transition-state theory on optB88-vdW//r2SCAN+rVV10 (no better than guessing on published processes) predicts that the initial uptake of MoCl5 after the inhibitor 1,2,4-triazole (100 Pa; a layer with a one-molecule gap in each cell wherever it stays) on bare Mo(110) versus amorphous Si3N4 with 4.3 NH2 and 4.3 NH per nm² (precursor at 10 Pa) (remark: r2SCAN+rVV10 missed its lab check on sticking probabilities; first steps on ideal surfaces, not a film's selectivity; one patch of a glass that a learned potential made; the slab has a lower form; this approach missed its lab check on selectivity; uptake on Mo(110) may be too high; uptake on Si3N4 may be too high) has a log10 of the uptake rate on Mo(110) over that on Si3N4 (250 °C) of 0.0, a log10 of the uptake rate on Mo(110) over that on Si3N4 (400 °C) of 3.8 and a log10 of the uptake rate on Mo(110) over that on Si3N4 (550 °C) of 4.0.